formula, space group, case, method, remark, result
SrCaAu2, Fm-3m, -, HSE, -, cell volume per atom 26 Å³ per atom
rhombohedral ordered MgS0.25Se0.5Te0.25, R3m, -, PET-OMat-S (machine-learned potential), -, Voigt–Reuss–Hill shear modulus 14.43 GPa; modulus of elasticity (Hill average) 38.92 GPa; single-crystal elastic constant C11 65.96 GPa; single-crystal elastic constant C12 31.93 GPa; single-crystal elastic constant C13 29.42 GPa; single-crystal elastic constant C33 72.61 GPa
hexagonal RhSn, P63/mmc, -, LDA, doubtful, Fermi velocity averaged over the Fermi surface 8.018 10⁵ m/s
monoclinic Y2SeS2, C2/c, -, LDA, -, enthalpy of formation -2.1 eV atom⁻¹
TiTa4, R-3m, -, r²SCAN, -, ρ0λ along c 6.342 10⁻¹⁶ Ω m²
tetragonal CaNiGeSi2, I4mm, -, mBEEF, -, enthalpy of formation -0.4 eV atom⁻¹
tetragonal ordered Ta0.5Nb0.5Ru2Ni, I4/mmm, -, r²SCAN, -, cell volume per atom 14 Å³ per atom
tetragonal ordered Ge0.125Si0.875, I-42m, -, revTPSS, -, calculated lowest direct band-gap energy E_dir 0.608 eV
monoclinic NaHS, P21/m, -, BEEF-vdW, -, calculated Eg 3.4 eV
rock-salt AlN, -, ε_biax = -3.6% in the (001) plane, mBEEF, -, ΔE vs. the undeformed cell 40.13 meV per atom; average in-plane stress (σxx + σyy)/2 (tensile > 0) -23.26 GPa
BeMg3Te4, Cm, -, SevenNet-l3i5 (machine-learned potential), -, cell volume per atom 32 Å³ per atom
ZnMg3S3Se, R3m, -, SevenNet-l3i5+D3(BJ) (machine-learned potential), -, cell volume per atom 22 Å³ per atom
monoclinic CrGaV2O8, C2/m, -, HSE, -, cell volume per atom 12 Å³ per atom
triclinic ordered Zn0.5Cd0.5AlBr4, P1, keeping the ZnCdAl2Cl8 lattice, TASK, -, calculated lowest direct band-gap energy E_dir 4.470 eV
tetragonal Na2CuAsTe4, I-42m, -, r²SCAN+SOC, -, DOS within ~0.2 eV of EF 0.445 states/eV per atom
In4BSb5, Imm2, +0.5% biaxial strain in the (001) plane, r²SCAN+D4+SOC, -, calculated Eg 0.0 eV
rhombohedral ordered Sc0.5In0.5N, R3m, +1.5% strain applied along the [0001] axis, evGW@r²SCAN, -, calculated lowest direct band-gap energy E_dir 2.334 eV
GaTaO4, Cmmm, -, vdW-DF2, -, orientationally averaged effective hole mass (harmonic average) 1.956 mₑ; Voigt–Reuss–Hill shear modulus 91.49 GPa; modulus of elasticity (Hill average) 233.1 GPa; ν (Hill average) 0.274; vL (polycrystal) 6.311 km/s
monoclinic MgSbO2F, P21/m, -, rVV10, -, softest optical mode frequency at q = 0 (negative if unstable) 86.82 cm^-1
MgScPtRh, F-43m, -, optPBE-vdW, -, ν (Hill average) 0.377
orthorhombic Fr2CuAgTiSe4, C222, -, TM, -, cell volume per atom 29 Å³ per atom
trigonal SrCoO2, P3121, -, GGA-PBEsol, -, cell volume per atom 14 Å³ per atom
tetragonal BaRuIrGe2, I-4m2, -, r²SCAN, -, cell volume per atom 21 Å³ per atom
tetragonal AgIn2PS2, I-4m2, -, LDA, -, softest optical mode frequency at q = 0 (negative if unstable) 37.96 cm^-1